Simulation summary

* clean Co(0001), surface Co atom (bonded to 9 Co, and to W of the adsorbate; 0.1 Å below the adsorbate-free surface's top heavy atom) beside reacted WOCl4 (split into Cl3OW (on Co) and Cl (on Co)), coverage 1.19 per nm²: r²SCAN+rVV10 (remark: other products may be lower) shortest bond length Co-Co 2.33 Å, longest bond length Co-Co 2.56 Å, bond length Co-W (to the adsorbate) 2.33 Å